At the r²SCAN level, Rb₂Pu(BO₃)₂ (R3̄m, no. 166) shows an absolute value of the spin moment μ_S at the Pu site (SOC included) of 3.41 Bohr magnetons and a total spin moment (SOC included) of 3.86 μB per formula unit.